S [R-3m] by PBEsol+SOC → electronic density of states near the Fermi level (within about 0.2 eV) 1.042 states/eV per atom